- La3Ru4Sn13 (space group Pm-3n): r²SCAN magnitude of C_Q(Ru) 28.9 MHz, Ru NQR frequency ν_NQR (highest line) 8.66 MHz
- orthorhombic Ca₃In₂Sn (space group Cmmm): r²SCAN Im ε_inter at ħω = 0.5 eV 46, Im ε_inter at ħω = 0.75 eV 87, Im ε_inter at ħω = 1 eV 43, Im ε_inter at ħω = 1.25 eV 30, Im ε_inter at ħω = 1.5 eV 21, Im ε_inter at ħω = 2 eV 11
- Y3GeS2 (space group P-3m1): r²SCAN Im ε_inter at ħω = 0.5 eV 11, Im ε_inter at ħω = 0.75 eV 11, Im ε_inter at ħω = 1 eV 9.4, Im ε_inter at ħω = 1.25 eV 7.6, Im ε_inter at ħω = 1.5 eV 7.4, Im ε_inter at ħω = 2 eV 9.4
- monoclinic Gd₂GeO₅ (space group P2₁/c): r²SCAN net magnetic moment μ 0.00 Bohr magnetons per atom
- Ti2VCo (space group P4/mmm): r²SCAN average volume per atom 14.5 Å^3/atom
- Sc5SiS4 (space group I4/m): r²SCAN modulus of rigidity (G) 63.4 GPa, E 156 GPa, ν 0.23, mass density 3.46 g/cm³, incompressibility K 97.8 GPa, A^U 0.60
- monoclinic CsBa₂NpI₈ (space group P2/m): r2SCAN+U mean Bader basin volume V_Bader of Cs 41.2 Å3, mean Bader basin volume V_Bader of Ba 31.2 Å3, mean Bader basin volume V_Bader of Np 24.0 Å3, mean Bader basin volume V_Bader of I 59.0 Å3
- Zn2Fe7O12 (space group I41/amd): r2SCAN+U shortest Zn–O bond length 1.97 Å, shortest Fe–O bond length 1.99 Å